First-principles data

With r²SCAN+rVV10, we obtain for the band of the O-H stretch of weakly hydrogen-bonded OH bonded to Si (one mode per cell) at the reacting site after the step O-H* + Hf(MeCp)2Me(OMe) → O-Hf(MeCp)2Me* + MeOH on low-cristobalite SiO2(101) (single-silanol coverage: 4.9 nm⁻²) (lateral cell size 1.6 nm²) (remark: the product may have lower forms) a mean bond distance of the stretching bonds of 0.966 Å, a bond-parallel Cartesian force constant k_∥ between the two bonded atoms of 48.0 eV/Å² and a length of the H···O hydrogen bond of 2.44 Å.